Computed values

[HSE06 with spin-orbit coupling] MgCd2P2 (#164): Eg,dir − Eg (HSE06+SOC) = 0.28 eV, spin–orbit lowering of the HSE06 gap Eg = 0.00 eV
[r2SCAN+U] KNaNi2O4 (#1), temperature: 300 (remark: without scattering by spins): lattice thermal conductivity along the most conductive direction at 300 K (BTE, r2SCAN+U) = 4.86 W/mK, r2SCAN+U BTE mean phonon thermal conductivity at 300 K neglecting phonon-isotope scattering = 2.41 W/mK, r2SCAN+U phonon thermal conductivity in the a direction at 300 K from Boltzmann transport theory = 1.25 W/mK, lattice thermal conductivity along the b axis at 300 K (BTE, r2SCAN+U) = 1.28 W/mK, κL along c at 300 K (r2SCAN+U, phonon BTE) = 4.86 W/mK